Computed values

Rh8Pd (I4/mmm), neutral B interstitial, 27-atom supercell; HISS; density of electronic states g(E) within roughly 0.4 eV on either side of the Fermi level: 0.872 states/eV per atom
Pt4Cu3Al (C2/m), Co substituting for Pt, 1 in 16; r2SCAN meta-GGA; density of electronic states g(E) within roughly 0.4 eV on either side of the Fermi level: 0.402 states/eV per atom; spin polarization around the Fermi energy: -7.09 %; total spin magnetic moment of the cell: 2.188 μB; largest atomic spin magnetic moment: 2.002 μB
V4MoCr3 (Pmmm); HSE06 hybrid DFT; density of electronic states g(E) within roughly 0.4 eV on either side of the Fermi level: 0.698 states/eV per atom
Ti3AlC2 (P63/mmc), Au substituting for Al, 25% Au; r²SCAN+SOC; density of electronic states g(E) within roughly 0.4 eV on either side of the Fermi level: 0.351 states/eV per atom
NbVB2 (I41md); HSE12s; density of electronic states g(E) within roughly 0.4 eV on either side of the Fermi level: 0.255 states/eV per atom
Pt11Al5 (P2/m), neutral Al monovacancy (next to 2 Al and 10 Pt), 32-atom supercell; HISS; density of electronic states g(E) within roughly 0.4 eV on either side of the Fermi level: 0.349 states/eV per atom
ruthenium monoboride (Immm), Fe-for-Ru substitution, with 25% iron; HSE06 hybrid DFT; density of electronic states g(E) within roughly 0.4 eV on either side of the Fermi level: 0.265 states/eV per atom
NbMo3SSe7 (P3m1), Cl-for-S substitution, 1-in-4 replacement; r²SCAN+rVV10; density of electronic states g(E) within roughly 0.4 eV on either side of the Fermi level: 0.276 states/eV per atom